GaBN2 (P-6m2, #187), at 3 GPa
functional: GW (G0W0@r²SCAN)
theoretical E_gap: 2.4 eV

Ca2Ge3O8 (C2/m)
functional: TPSS
theoretical direct gap E_g,dir: 3.834 eV

MgHg2Zn2S5 (C2221)
functional: SOGGA
theoretical E_gap: 0.8 eV

Pd3Cu3Sn2 (Pmmm, #47)
functional: HSE06
theoretical E_gap: 0.0 eV

Co2Pd2Fe (I4mm)
functional: r²SCAN
remark: doubtful: it relaxed to a cell whose proportions differ from the given one's by over 8%
cell volume per atom: 13 Å3/atom

MoReIrGe (F-43m), on the lattice of MoMnIrGe
functional: PET-OMat-S (machine-learned potential)
G_H: 25.76 GPa
Young's modulus (Voigt–Reuss–Hill average): 75.35 GPa
elastic stiffness coefficient c11: 345.1 GPa
elastic stiffness coefficient c12: 330.9 GPa
elastic stiffness coefficient c44: 56.23 GPa
ν_H: 0.463

stannite Cu2HgSnSe4 (I-42m), +2.4% biaxial strain in the (001) plane, other dimensions held
functional: r²SCAN
theoretical E_gap: 0.0 eV
experiment: unstrained Cu2HgSnSe4 (stannite, I-42m): band gap = 0.17 eV (300 K, direct)

Ti5Co3 (P4/mmm)
functional: GGA-PBEsol
magnetic moment: 0.1 μ_B/atom

Ta3SBr7 (Cm, #8)
functional: HSE12
theoretical direct gap E_g,dir: 1.894 eV
median photon energy of the optical transitions: 6.927 eV

TiTaAl (P63/mmc)
functional: PET-OMAD-S (machine-learned potential)
G_H: 64.85 GPa
Young's modulus (Voigt–Reuss–Hill average): 167.9 GPa
elastic stiffness coefficient c11: 229.4 GPa
elastic stiffness coefficient c12: 125.7 GPa
elastic stiffness coefficient c13: 52.21 GPa
elastic stiffness coefficient c33: 305.3 GPa

C2H6Hg (P21/c), at 2 GPa
functional: DD-r²SCANH
theoretical direct gap E_g,dir: 6.635 eV

AsCl3 (R-3, #148), at 3 GPa
functional: evGW0@r²SCAN
theoretical E_gap: 5.7 eV